Simulation summary

crystal; symmetry; method; volume [Å³/atom]
KBaP; F-43m, No. 216; DFT-r2SCAN; 37
CaNi3ZnAl; P2/m, No. 10; r²SCAN+SOC; 15
LuGaCO; R-3m, No. 166; DFT-PBEsol; 13
TlHSe; I4mm; rev-vdW-DF2; 26